DFT results

Q: What does r2SCAN meta-GGA give for Fe at the Σ11 (113)[1-10] symmetric tilt grain boundary in fcc Cu (most stable site, one solute atom per 0.85 nm²)?
A: The shortest Fe-Cu distance from the solute is 2.54 Å, the Bader charge of the Fe solute is 0.45 e, the Hirshfeld magnetic moment of the Fe solute is 3.03 μB and the Voronoi volume of the Fe solute is 12.3 Å³.